Calculated properties

With vdW-DF3-opt1, we obtain for BaSF(100) surface [C2/m, #12] (11.7 Å thick film) (remark: doubtful: it includes the strain energy of another functional's geometry) a surface energy per unit area of 0.8 J m⁻². Calculations on V4Mo(0001) surface [R-3m, #166] (4.3 Å thick film) with DFT-HSE06 (remark: doubtful: it includes the strain energy of another functional's geometry) yield a surface energy per unit area of 2.9 J m⁻². With DFT-HSE06, we obtain for the (11-20) surface of Nb4V2Mo3 [P-3m1] (9.0 Å film) (remark: doubtful: it includes the strain energy of another functional's geometry) a surface energy per unit area of 2.6 J m⁻². With optB88-vdW, we obtain for the (11-20) surface of Ru5Rh [P-6m2] (8.1 Å film) (remark: doubtful: it includes the strain energy of another functional's geometry) a surface energy per unit area of 3.5 J m⁻². With HISS, we obtain for RbKSe5(010) surface [Cm, #8] (21.0 Å thick film) (remark: doubtful: it includes the strain energy of another functional's geometry) a surface energy per unit area of 0.2 J m⁻². With PET-OMAD-S (machine-learned potential), we obtain for NaSO4(001) surface [P-1, #2] (17.3 Å thick film) a surface energy per unit area of 0.2 J m⁻². Calculations on MoCo8(001) surface [I4/mmm, #139] (3.5 Å thick film) with DFT-r2SCAN (remark: doubtful: the cell isn't fully relaxed) yield a surface energy per unit area of 2.5 J m⁻². Calculations on the (0001) surface of ZrTi6Ge4 [R-3m] (21.1 Å film) with HSE12s (remark: doubtful: it includes the strain energy of another functional's geometry) yield a surface energy per unit area of 2.0 J m⁻². Calculations on La5YAg4(110) surface [P4/mmm, #123] (7.9 Å thick film) with DFT-r2SCAN yield a surface energy per unit area of 0.8 J m⁻². With r²SCAN+rVV10, we obtain for the (100) surface of CoTe2 [C2/m] (9.6 Å film) a surface energy per unit area of 0.7 J m⁻². With r²SCAN+SOC, we obtain for Sc2SnN(11-20) surface [P63/mmc, #194] (8.2 Å thick film) (remark: doubtful: it includes the strain energy of another functional's geometry) a surface energy per unit area of 1.5 J m⁻². Calculations on Hf3Au5(110) surface [P4/mmm, #123] (9.9 Å thick film) with DFT-PBEsol yield a surface energy per unit area of 1.4 J m⁻². Calculations on Mg2CuAl(11-20) surface [P63/mmc, #194] (10.9 Å thick film) with EAM (force field) yield a surface energy per unit area of 0.8 J m⁻². Calculations on Mg2Zn3Ga4(110) surface [Fmmm, #69] (4.4 Å thick film) with DFT-r2SCAN (remark: doubtful: the cells may differ in a second way, such as a distortion that only some of them made, so their differences needn't come from the stated change) yield a surface energy per unit area of 0.7 J m⁻². With DFT-PBEsol, we obtain for Ni7GaAs2(100) surface [I4/mmm, #139] (3.6 Å thick film) (remark: doubtful: the cells may differ in a second way, such as a distortion that only some of them made, so their differences needn't come from the stated change) a surface energy per unit area of 1.8 J m⁻². Calculations on BaCuPS4(100) surface [I-4, #82] (6.8 Å thick film) with DFT-PBEsol yield a surface energy per unit area of 0.2 J m⁻². Calculations on YPdNiIn(110) surface [F-43m, #216] (7.0 Å thick film) with N12 (remark: doubtful: it includes the strain energy of another functional's geometry) yield a surface energy per unit area of 1.2 J m⁻². With vdW-DF-cx, we obtain for IrSn4(010) surface [Ccce, #68] (5.7 Å thick film) (remark: doubtful: it includes the strain energy of another functional's geometry) a surface energy per unit area of 0.8 J m⁻². With PET-OMat-S (machine-learned potential), we obtain for the (10-10) surface of BaNi3 [R-3m] (11.7 Å film) a surface energy per unit area of 1.3 J m⁻². With r²SCAN+rVV10, we obtain for Ti2TaCo3(101) surface [P4/mmm, #123] (8.2 Å thick film) a surface energy per unit area of 2.9 J m⁻². With DFT-r2SCAN, we obtain for the (110) surface of NbPd2 [I4/mmm] (4.7 Å film) a surface energy per unit area of 1.8 J m⁻². Calculations on Ba2AuO4(001) surface [I4/mmm, #139] (12.9 Å thick film) with DFT-r2SCAN yield a surface energy per unit area of 0.5 J m⁻². With DFT-PBEsol, we obtain for RhCo(101) surface [I41/amd, #141] (13.0 Å thick film) a surface energy per unit area of 2.8 J m⁻². Calculations on the (110) surface of MnAgZn [P4/nmm] (5.9 Å film) with DFT-r2SCAN yield a surface energy per unit area of 1.6 J m⁻². With MACE-MPA-0 (machine-learned potential), we obtain for perovskite InCrO3(001) surface (7.7 Å thick film) (remark: not the ground state) a surface energy per unit area of 1.5 J m⁻². Calculations on CrCo5Al4(110) surface [P4/mmm, #123] (8.0 Å thick film) with DFT-PBEsol yield a surface energy per unit area of 2.4 J m⁻². With PET-OMat-S (machine-learned potential), we obtain for Ca3Ga2Ge2(010) surface [Immm, #71] (11.1 Å thick film) a surface energy per unit area of 0.8 J m⁻². Calculations on RbLi2F3(100) surface [Immm, #71] (3.8 Å thick film) with SevenNet-l3i5 (machine-learned potential) yield a surface energy per unit area of 0.4 J m⁻². Calculations on CsC(010) surface [Pnma, #62] (7.4 Å thick film) with DFT-r2SCAN (remark: doubtful: the cells may differ in a second way, such as a distortion that only some of them made, so their differences needn't come from the stated change) yield a surface energy per unit area of 0.3 J m⁻². With DFT-PBEsol, we obtain for the (110) surface of ScHfZn2 [Fm-3m] (6.9 Å film) a surface energy per unit area of 1.7 J m⁻². Calculations on CaBiO2Cl(001) surface [P21/m, #11] (14.9 Å thick film) with MACE-MPA-0 (machine-learned potential) yield a surface energy per unit area of 0.6 J m⁻². Calculations on Ti5Cr(100) surface [Cmmm, #65] (8.9 Å thick film) with SG4 (remark: doubtful: it includes the strain energy of another functional's geometry) yield a surface energy per unit area of 2.1 J m⁻².